## ilmenite MgSnO₃
DFT (r2SCAN) results
κph,a (300 K, r2SCAN BTE): 14.02 W/(m K)
lattice thermal conductivity along the b axis at 300 K (BTE, r2SCAN): 14.02 W/(m K)
c-axis lattice thermal conductivity at 300 K from the Boltzmann transport equation with r2SCAN: 13.07 W/(m K)
cutoff MFP giving half of the total lattice thermal conductivity at 300 K by the BTE with the r2SCAN meta-GGA: 93.8 nm
Tr(κL)/3 of the isotopically pure material at 300 K (BTE, r2SCAN functional): 14.03 W/(m K)
relative weight of four-phonon processes in the scattering of heat-conducting phonons at 300 K (r2SCAN Boltzmann transport): 3.7 %
experiment: MgSnO3 (phase not stated): thermal conductivity 0.0761 W/(cm K) (317.3 K, bulk density 5.18 g/cm3, water absorption 0.26%), thermal conductivity 0.0808 W/(cm K) (321.7 K, bulk density 5.18 g/cm3, water absorption 0.26%)